Computed values

[HSE06-D3(BJ)//r²SCAN+rVV10 with a ωB97M-V cluster correction] α-cristobalite SiO2(101) with 4.9 OCH3 per nm², etch step (*O)3Si(OCH3) + HF(g) + NH3(g) → (*O)2SiF(OCH3) + *OH + NH3(g) (HF breaking the Si-O back bond, with NH3 as the proton's relay), 1.63 nm² cell (remark: not checked against measurements): co-adsorption energy of both molecules before reaction (negative if bound) = -0.99 eV, reaction energy (from the separated reactants to the separated products) = 0.46 eV, reaction energy (from the separated reactants to the adsorbed products, before desorption) = -0.04 eV
[CCSD(T)//ωB97X-D3(BJ)] gas-phase dissociative electron attachment e⁻ + AlCl2(NEt2) → AlCl2 + NEt2⁻ (remark: not checked against measurements): thermochemical threshold energy at 0 K = 3.32 eV
[HSE06 on r²SCAN geometries] cubic SrTiO3 (Pm-3m) with Nb on 6.25% of the Ti sites (1.0×10²¹ cm⁻³), periodic array of neutral dopants, at the undoped r2SCAN lattice, no spin-orbit coupling (remark: not checked against measurements; forms that distort the whole host were lower): Fermi level above the conduction band edge (undoped host with as many electrons in rigid bands) = 0.167 eV, density of states at the Fermi level (undoped host with as many electrons in rigid bands) = 1.1e+22 per eV per cm³
[LAK on r²SCAN geometries] amorphous In-Ga-Zn oxide (In:Ga:Zn = 4:1:1), In atom (with a share of the trapped electrons; neighbours O at 2.11, 2.16, 2.36, 2.38 and 2.50 Å; nearest metal In at 2.90 Å; 2.1 Å from the defect) at an O vacancy (charge 0; the missing O was bonded to 3 In; nearest metals In at 1.7 Å, In at 2.1 Å, In at 2.5 Å, In at 3.1 Å and In at 3.1 Å) (remark: such values missed their lab check, which had only other elements; a learned potential made the glass; it may ionize in a larger cell): quadrupole coupling C_Q of ¹¹⁵In = 233 MHz, field-gradient asymmetry η = 0.70
[r²SCAN] wurtzite aluminum nitride (space group P6_3mc, hexagonal), defect pair of substitutional Ge on the Al site and substitutional Si on the Al site, charge 0, atom: Si with 4 N at 1.70 to 1.80 Å, part of the defect: Bader charge of Si (ground state) = 3.04 e
[r²SCAN ΔSCF on r²SCAN+rVV10 geometries] hydroxylated monoclinic HfO2(-111), with 2.3 terminal OH and 2.3 bridging OH per nm², N atom (in C6H18N3Sn; bonded to 2 C and Sn) of the adsorbed product of the step O-H* + Sn(NMe2)4 → O-Sn(NMe2)3* + HNMe2, coverage 0.76 per nm² (remark: not checked against measurements; the product may have lower forms): core-level N 1s binding-energy shift (relative to N bonded to 2 C and Sn in gaseous Sn(NMe2)4) = -0.44 eV, initial-state part of the N 1s shift (relative to N bonded to 2 C and Sn in gaseous Sn(NMe2)4) = 0.41 eV, final-state (screening) part of the N 1s shift (relative to N bonded to 2 C and Sn in gaseous Sn(NMe2)4) = -0.85 eV
[r²SCAN] P-4m2 InAlP2 doped with 1.4×10²¹ cm⁻³ Be (12.5% of the In sites), ordered alloy supercell, periodic charge-neutral doping, pristine r2SCAN lattice constants, SOC not included (remark: not checked against measurements): shift of the valence band edge on doping (aligned at the host's cores) = 0.082 eV, spectral weight kept by the valence band edge = 96 %, share of the valence band edge on Be = 0.9 %, shift of the conduction band edge on doping (aligned at the host's cores) = 0.106 eV, spectral weight kept by the conduction band edge = 98 %, share of the conduction band edge on Be = 2.6 %
[HSE06 on r²SCAN geometries] a-In-Ga-O (cation ratio In:Ga = 1:1), Ga atom (bonded to 4 O; to 5 O without the defect; 2.19 Å from the defect) at an O vacancy (charge +2; the missing O was bonded to 3 Ga; nearest metals Ga at 2.0 Å, Ga at 2.2 Å, Ga at 2.3 Å, Ga at 3.2 Å and In at 3.5 Å) (remark: such values missed their lab check; a learned potential made the glass): quadrupole coupling C_Q of ⁷¹Ga = 13.3 MHz
[r²SCAN] diffusion of Ru within the plane of the Σ3 (111)/[1-10] symmetric tilt GB of FCC Rh (remark: this method missed its lab check; not relaxed in its magnetic state): activation energy in the easiest direction minus the bulk's = -0.39 eV, activation energy in the easiest direction minus the bulk's, plus the segregation energy = -0.42 eV
[rev-vdW-DF2] single Hf_Si defect in the first atomic layer of Co/Si-terminated CoSi2(110): height of Hf above the clean surface's top atoms = 0.29 Å, displacement of Hf from the lattice site = 0.35 Å, distance from Hf to the nearest Co = 2.48 Å, distance from Hf to the nearest Si = 2.75 Å, Bader charge of Hf = 1.34 e, largest displacement of a host atom = 0.32 Å
[LAK with a full core hole on r²SCAN geometries] a-In-Ga-O (cation ratio In:Ga = 3:1), O atom (neighbours Ga at 2.02 Å (which has 5 O), In at 2.19 Å (5 O), In at 2.30 Å (6 O), In at 2.37 Å (6 O)), undefected host, quenched structure no. 6, broadening width 1 eV, energies corrected to reproduce the experimental peak in ZnO (remark: not checked against measurements; a learned potential made the glass): peak cross-section of the O K-edge absorption (1st of 4 peaks) = 1.13 Mb, peak cross-section of the O K-edge absorption (2nd of 4 peaks) = 0.67 Mb, peak cross-section of the O K-edge absorption (3rd of 4 peaks) = 0.50 Mb, peak cross-section of the O K-edge absorption (4th of 4 peaks) = 0.46 Mb
[PBEsol on r²SCAN geometries] N2TaTi (space group I4_1/amd, tetragonal), substitutional Ag on the Ti site, ordered alloy (remark: not checked against measurements): solution energy (against bulk Ag and bulk Ti) = 5.94 eV